Calculated properties

Task: estimate the DFT (r2SCAN) result for cleavage through a sheet of Cr on Ru sites in the (0001) plane of Ru (space group P63/mmc) (3.95 Cr per nm² or 1 per 4 primitive cells of the plane, neutral cell, cut between atomic planes 2.13 Å apart) (remark: r2SCAN probably overstates the clean faces' magnetism).
Answer: unrelaxed separation energy at an opening displacement of 2.2 Å 5.209 J m⁻² and unrelaxed cleavage energy at full separation 5.727 J m⁻²